DFT results

We ran HSE06 on r²SCAN geometries on an In atom (bonded to 5 O; to 4 O without the defect; 3.53 Å from the defect) at an O vacancy holding one H (charge +1; as H on metal; the missing O was bonded to 3 In and 1 Zn; nearest metals Zn at 1.9 Å, In at 2.2 Å, In at 2.4 Å, In at 2.6 Å and In at 3.5 Å) in amorphous In-Ga-Zn-O (In:Ga:Zn = 2:1:1) (remark: such values missed their lab check, which had only other elements; a learned potential made the glass) and found that its ¹¹⁵In NQCC (C_Q) is 275 MHz.

When cyclo[CH2CH2CH2CH2CH2CH2CHCH] adsorbed on Ir(211) is calculated with RPBE//rev-vdW-DF2 (remark: the same calculation in rev-vdW-DF2 missed its lab check on binding energies), the harmonic free energy of adsorption at 10 Pa and 200 °C is 0.24 eV, the harmonic free energy of adsorption at 10 Pa and 300 °C is 0.52 eV and the harmonic free energy of adsorption at 10 Pa and 400 °C is 0.80 eV.

When Hf₂SnC MAX phase (r2SCAN structure) is calculated with r²SCAN + Boltzmann transport with a constant mean free path (remark: not checked against measurements), the transverse orbital magnetoresistance ratio averaged over three axes for field times mean free path of 100 T nm is 0.73 %, the transverse orbital magnetoresistance ratio averaged over three axes for field times mean free path of 1000 T nm is 24 %, the longitudinal Lorentz-force magnetoresistance Δρ/ρ0 (three-axis mean, B × mean free path = 100 T nm) is 0.28 % and the longitudinal Lorentz-force magnetoresistance Δρ/ρ0 (three-axis mean, B × mean free path = 1000 T nm) is 6.7 %.

We ran r²SCAN-D4/SMD//B3LYP-D4 on HF-assisted hydrolysis of the Si–O bond in the SiO₂ cluster model Si(OSiH₃)F₂-OSiH₃ in aqueous solution (3 further explicit waters, etchant at 1 mol/L, an alternative to the lowest path found, associative path) (remark: this method missed its lab check) and found that its overall free-energy barrier ΔG‡ (25 °C, largest climb from the reactants or any earlier minimum) is 55.5 kJ mol⁻¹.

When the reaction HCOOH → CHO2* + H* (by C-H scission) on Cu (111), bare (0.88 nm² cell) is calculated with RPBE//r²SCAN+rVV10 (remark: r2SCAN+rVV10 missed its lab check on barriers), the energy barrier with respect to the adsorbed state is 1.42 eV and the saddle-point energy relative to the isolated reactants is 1.56 eV.

We ran ωB97M-V/SMD//B3LYP-D4 on aqueous-phase hydrolysis by H2O of the Si–O bond of the SiO_xN_y model cluster Si(NHSiH₃)(OSiH₃)(OH)-OSiH₃ (3 further explicit waters, in pure water, associative path) (remark: this method missed its lab check; the change with temperature is unreliable) and found that its overall free-energy barrier ΔG‡ (80 °C, largest climb from the reactants or any earlier minimum) is 94.1 kJ mol⁻¹, its lg(k/s⁻¹) per bond from Eyring theory in pure H2O at 80 °C is -1.1, its overall free-energy barrier ΔG‡ (160 °C, largest climb from the reactants or any earlier minimum) is 110.8 kJ mol⁻¹ and its lg(k/s⁻¹) per bond from Eyring theory in pure H2O at 160 °C is -0.4.

We ran GGA-PBEsol on the (501) boundary between β-Sn grains tilted symmetrically about [010] (remark: not checked against measurements; a lower structure may exist; may depend on the cell's size) and found that its W_sep is 0.94 J/m^2.

We ran GGA-PBEsol on the band of the rock of CH3 bonded to N (mixed with the rock of CH3 bonded to C; twist of CH2 bonded to C and N; the highest in wavenumber of 3 such; one mode per cell) at the reacting site after the step Hf(NEtMe)4 → Hf(NEtMe)3* + NEtMe* on bare β-Si3N4(0001) (1.5 nm² cell) (remark: not checked against measurements; the product may have lower forms; rough, from few k-points) and found that its per-cell infrared absorption intensity summed over x and y in the surface plane is 91 km/mol.

We ran DD-r²SCAN on Cr on In's site in bixbyite In2O3 in Ia-3 (on the In site with 6 O neighbours at a mean 2.18 Å, net spin 2 μB at charge +1 and 3 μB at charge 0, in a metastable form at charge +1) (remark: such values missed their lab check) and found that its Franck–Condon shift dFC in charge state +1, from the geometry of charge state 0 is 0.91 eV, its Huang–Rhys factor on the q = +1 potential energy surface, starting from the q = 0 structure is 16, its ħω_eff, charge state q = +1, along the +1/0 configuration coordinate is 53 meV, its Franck–Condon shift dFC in charge state 0, from the geometry of charge state +1 is 0.98 eV, its Huang–Rhys factor on the q = 0 potential energy surface, starting from the q = +1 structure is 18 and its ħω_eff, charge state q = 0, along the +1/0 configuration coordinate is 51 meV.

When Eu-doped m-HfO₂ (P21/c), 6.25 cat% Eu, with 1.56% compensating O vacancies (stress-free, one quasi-random Hf30Eu2O63 cell) is calculated with r²SCAN, the mean static dielectric constant at fixed strain is 17.6, the ε_min^S (static, smallest principal value) is 14.9, the intermediate principal clamped static permittivity ε^S is 18.1 and the maximum principal value of the clamped static dielectric tensor (constant strain) is 19.8.

When the reaction phenol → OPh* + H* (by O-H scission, opening one of the surface's Si-O bonds) on amorphous SiO₂ surface with an OH density of 4.1 nm⁻² (1.45 nm² cell) is calculated with HSE06-D3(BJ)//r²SCAN+rVV10 (remark: r2SCAN+rVV10 missed its lab check on barriers; a lower path may exist; one patch of a glass that a learned potential made; the adsorbed and transition states count from slightly different forms of the surface; the slab has a lower form), the energy barrier with respect to the adsorbed state is 1.71 eV.

We ran HSE06-D3(BJ) on r²SCAN+rVV10 geometries on a parallel bilayer of H-MoTe2 midway between AbA BcB and AbA CaC stacking (at -4% biaxial strain, sites lettered from the bottom, anions in capitals) (remark: not checked against measurements; sensitive to the layer spacing, which this method didn't relax) and found that its total energy minus that of the AbA BcB stacking sequence is 35.32 meV per unit cell.

When substitutional Nb (NbSi) in Si (charge 0, spin 1/2, about D2d symmetry, nucleus: Si with 4 Si at 2.34 to 2.36 Å, 3.88 Å from the atom with the most spin, mean of 8 alike) is calculated with PBEsol on HSE06 geometries (remark: the isotropic part lacks core polarization), the ²⁹Si a_iso is -34.8 MHz and the anisotropic ²⁹Si hyperfine constant b (A∥ = a + 2b) is -1.06 MHz.

When Ir1 Lu1 Si1 in Pnma (r2SCAN structure, axes b < a < c) is calculated with r²SCAN + spin-orbit coupling + Boltzmann transport with a constant mean free path (remark: not checked against measurements), the transverse orbital magnetoresistance ratio averaged over three axes for field times mean free path of 100 T nm is 0.90 %, the transverse orbital magnetoresistance ratio averaged over three axes for field times mean free path of 1000 T nm is 34 %, the longitudinal Lorentz-force magnetoresistance Δρ/ρ0 (three-axis mean, B × mean free path = 100 T nm) is 0.24 % and the longitudinal Lorentz-force magnetoresistance Δρ/ρ0 (three-axis mean, B × mean free path = 1000 T nm) is 8.1 %.

When the removal of one surface atom as H2O(g) on reconstruction of the clean β-phase Ga₂O₃ (010) face, after HCl adsorption (15.3 molecules nm⁻²) (1.37 nm² cell) is calculated with HSE06//r²SCAN+rVV10 (remark: not checked against measurements; a rebuilt layer, which a real surface needn't reach; an upper bound), the removal energy at the easiest site found, with any ligands taken from the surface is 0.72 eV.

When CH₂NCCH/Ru(10-11) is calculated with rev-vdW-DF2, the adsorption-induced change in zero-point energy is 0.05 eV, the q_ads (Bader) is -0.85 e, the adsorption-induced work function shift Δφ for a surface area of 0.93 nm² per adsorbate is -0.56 eV and the top harmonic vibrational frequency of the adsorbed species is 3116 cm-1.

We ran r²SCAN on GaAs:Zn (F-43m, N_Zn = 6.9×10²⁰ cm⁻³, 3.12% of Ga sites) (periodic array of neutral dopants, at the undoped r2SCAN lattice, no spin-orbit coupling) (remark: not checked against measurements) and found that its root-mean-square matrix element for hole scattering by dopants, multiplied by the cell volume, at wavevector transfer 0.55 Å⁻¹ and 0.27 eV from the band edge is 43 eV Å³.

When the second transition state in the aqueous cleavage of the Si-O bond of Si(CH3)3-OSiH3 (a cluster model of a low-k organosilicate) by F⁻ (3 further explicit waters, etchant at 1 mol/L, associative path; at this point: Si-O breaks) is calculated with ωB97M-V/SMD//B3LYP-D4, the Wiberg bond order between the central Si and the leaving O is 0.23, the IAO charge on the central Si atom is 1.58 e and the IAO charge on the leaving O is -1.02 e.

When an H atom (of a hydroxyl; nearest O at 0.984 and 1.71 Å; its O has Zn at 1.97 Å (which has 5 O), In at 2.13 Å (6 O)) at interstitial H (charge +1; as a hydroxyl; nearest metals Zn at 2.3 Å, In at 2.6 Å, Ga at 2.6 Å, Zn at 2.7 Å and In at 3.0 Å) in InGaZnO₄ quenched into the amorphous state at 270 K ps⁻¹ is calculated with LAK on r²SCAN geometries (remark: such values missed their lab check, which had only other elements; a learned potential made the glass), the C_Q(²H) is 0.227 MHz and the EFG asymmetry parameter η is 0.05.

When an In atom (bonded to 6 O at 2.18 to 2.31 Å) in amorphous ternary oxide containing indium and zinc in a mole ratio of 1 to 3 (defect-free, quenched sample 1) is calculated with r²SCAN (remark: such values missed their lab check, which had only other elements; a learned potential made the glass), the ¹¹⁵In NQCC (C_Q) is 130 MHz and the EFG asymmetry parameter η is 0.53.

We ran r²SCAN ΔSCF on an In atom (neighbours O at 2.12, 2.17, 2.17, 2.20, 2.21 and 2.24 Å; nearest metal Zn at 3.02 Å) in amorphous ternary oxide containing indium and zinc in a mole ratio of 2 to 1 (defect-free, quenched sample 1) (remark: not checked against measurements; a learned potential made the glass) and found that its ΔBE(In 3d) relative to the In mean in the defect-free film is -0.26 eV.

We ran ωB97X-D3(BJ) on the transition state of the gas-phase ligand exchange Ir(acac)(cod) + AlH3 → IrH(cod) + AlH2(acac) (singlet path, step 2 of 2; acac: acetylacetonate, cod: 1,5-cyclooctadiene) and found that its r(Ir–O) of the scissile bond is 2.51 angstrom, its Mayer bond index of the Ir-O bond that the reaction cleaves is 0.14, its r(Al–H) of the scissile bond is 1.80 angstrom, its Mayer bond index of the Al-H bond that the reaction cleaves is 0.42, its Ir–H separation for the bond created by the reaction is 1.72 angstrom and its Mayer bond order (MBO) of the Ir–H bond created during the reaction is 0.53.

When SiBr₃I(a) → SiBr₂I(a) + Br(a) on the Si-terminated (112) face of the tetragonal polymorph of WSi₂ is calculated with harmonic transition-state theory on rev-vdW-DF2 (remark: this method missed its lab check on barriers; the barrier may be far too high, as the path may not begin at the reactant's lowest pose; the saddle is mainly another motion than the bond's breaking), the log10(k_rev/s⁻¹) at 300 °C, per site at unit coverages is -3.5 and the log10 γ at 300 °C, γ = reaction probability per gas-surface collision is -0.7.

When layered hexagonal (held flat) Al0.67Sc0.33N with Ga on 33.3% of the cation sites (stress-free, one quasi-random Sc16Al16Ga16N48 cell) is calculated with DFT-LDA (remark: not checked against measurements), the total energy relative to the wurtzite structure is 116.5 meV per formula unit.

When gaseous Zn(EtCp) (name: (ethylcyclopentadienyl)zinc) is calculated with PBE0-D3(BJ)//ωB97X-D3(BJ) (remark: not checked against measurements), the VIE is 7.69 eV, the adiabatic ionization energy (AIE) is 7.35 eV, the vertical electron affinity EA_v is 1.11 eV, the AEA (anion consists of loosely bound fragments) is 1.79 eV and the VDE (anion optimizes to a loose complex of fragments) is 2.58 eV.

We ran r²SCAN ΔSCF on r²SCAN+rVV10 geometries on a Cl atom (in Cl3Hf; bonded to Hf, and to Al of the surface; Cl-Hf 2.60 Å, Cl-surface Al 2.24 Å) of the adsorbed product of the step HfCl4 → HfCl3* + Cl* on bare alpha-Al₂O₃ (0001) (coverage 0.73 per nm²) (remark: its lab check passed, but had no case like this; the product may have lower forms) and found that its Cl 2p3/2 BE (vs. E_vac of the adsorbate-free surface, one-point calibration to experiment) is 204.76 eV.

We ran scalar-relativistic r²SCAN on an isolated pair of neutral I and Ta atoms (lowest electronic state found, relative to the separate atoms) (remark: not checked against measurements) and found that its potential energy of interaction with the atoms 0.9 Å apart is 471.0 eV and its potential energy of interaction with the atoms 1 Å apart is 302.6 eV.

When SiFCH₃(a) → SiCH₃(a) + F(a) on the Si-terminated (112) face of the tetragonal polymorph of MoSi₂ is calculated with rev-vdW-DF2, the Si-F bond length in the transition state (breaking bond) is 1.86 angstrom, the absolute value of the transition-state imaginary frequency, frozen slab is 161 cm-1, the net QTAIM charge on the adsorbate in the transition state is -0.25 e and the ΔZPE‡ (forward) is -0.03 eV.

When the reaction Si-H + H2O → Si-OH + H2 of one molecule with one Si-H bond in amorphous SiC:H dielectric whose H atomic fraction is 42% (represented by Si₄₀C₄₄H₆₀) (at one 1.48 Å bond picked as typical, with the attacked Si bonded to H at 1.48, C at 1.87, C at 1.89 and C at 1.90 Å, and the leaving H to 1 Si, with the molecule beside it, before it reacts) is calculated with r²SCAN+rVV10 (remark: the glass is a bond-switching model), the Bader charge on the attacked Si atom is 2.72 e, the q_Bader(leaving H) is -0.67 e, the net atomic charge of the molecule's O from Bader analysis is -1.26 e and the transferred-H Bader charge is 0.62 e.

When gaseous Mo(C2H4)(CO)3⁻ (doublet, anion of: tricarbonyl(ethylene)molybdenum) is calculated with ωB97X-D3(BJ), the Hirshfeld atomic charge of Mo is 0.26 e, the Hirshfeld partial charge on the coordinated ethylene is -0.36 e, the lowest CO ligand charge (Hirshfeld) is -0.32 e, the most positive carbonyl ligand charge (Hirshfeld) is -0.26 e, the integrated spin density on the Mo atom (Hirshfeld partitioning) is 0.35 and the Hirshfeld spin population on the ethylene ligand is 0.29.

We ran GGA-PBEsol on a symmetric W(110)/a-Al₂O₃/W(110) capacitor structure (interface 1) (remark: one small model of the interface; the same calculation in HSE06 failed its lab check) and found that its electron Schottky barrier height at the metal/oxide interface is 0.75 eV.

When the gas-phase dissociation TaF5(NH3) → TaF5 + NH3 is calculated with B2GP-PLYP-D3(BJ)//ωB97X-D3(BJ) (remark: not checked against measurements), the bond cleavage energy at 0 K is 1.36 eV.